DFT results

Compound	Case	Theory	Electronic density of states near the Fermi level (within about 0.2 eV) [states/eV per atom]
ScHf$_5$C$_6$	(010)-cut slab, ~10 Å slab cut parallel to the {110} planes of the cubic parent structure	SCAN+rVV10	0.355